{"formula": "palladium silicide", "sg": "P-62m", "case": "0.2 at.% Si-rich", "xc": "r2SCAN + dilute-defect thermodynamics", "remark": "this method missed its lab check on diffusion in compounds; may not be converged with the cell's size; the crystal distorts easily, so it may depend on the cell", "apparent c-axis diffusion activation energy at 300 °C, Pd antisite–vacancy complex mechanism, formation plus migration [eV]": 4.62}